First-principles data

Task: estimate the r²SCAN result for TiWRuAl2 (I4mm) (-1% uniaxial strain along [100]) (remark: doubtful).
Answer: E_strain 0.226 meV/atom

Task: estimate the GGA-PBE result for AgCuNiSn (F-43m).
Answer: volume 16 Å^3/atom

Task: estimate the PET-OMat-S (machine-learned potential) result for C2MoSi (P63mc, hexagonal) (+2% biaxial strain in the (10-10) plane).
Answer: volume 12 Å^3/atom

Q: What does MACE-MPA-0 (machine-learned potential) give for Co8MoTa3 (P3m1, trigonal)?
A: The bulk modulus B0 is 221 GPa.